compound	space group	system	theory	remark	result	observed
NbGe2	Fddd	-	PET-OMAD-S (machine-learned potential)	without LO-TO splitting	top optical phonon 277 cm-1	-
Sr2SnO4	Cmce	at 10 GPa	SCAN+rVV10	-	volume 13.8 Å³/atom	-
CeCuOSe	P4/nmm	-	HSE06 hybrid DFT	-	energy of formation -2.35 eV/atom	-
ZrIn2Ga	I4/mmm	-	HSEsol	without LO-TO splitting	top optical phonon 201 cm-1	-
Y6C3Se2S	C2/m	-	HSE06 hybrid DFT	-	calculated band gap 0.40 eV	-
FePd3	R-3m	-	HSE06 hybrid DFT	-	calculated band gap 0.00 eV	FePd3 (Pm-3m): band gap = 0 eV (a metal, no gap)
L1₂-ordered Pt3Ag	-	biaxial ε_∥ = +1.6%, (001) plane	DFT (PBEsol)	-	lowest optical phonon at the zone centre (negative if imaginary) 112.2 cm⁻¹	-
Mg4Rh3Ir	R-3m	-	DFT (PBEsol)	-	phonon-limited resistivity at 300 K 7.7 μΩ cm	-
Ag3BiS2Te2	C2	-	PET-OMat-S (machine-learned potential)	-	lowest optical phonon at the zone centre (negative if imaginary) 24.48 cm⁻¹	-
TaSbO5	P4/n	-	HSE06 hybrid DFT	-	energy of formation -2.02 eV/atom	-
Mg2Zn2S3Se	Pm	+0.8% uniaxial deformation along [010]	HSE06 hybrid DFT	-	calculated band gap 3.41 eV	-
Sr2PbSe3	P-3m1	-	MS0	-	energy of formation -1.64 eV/atom	-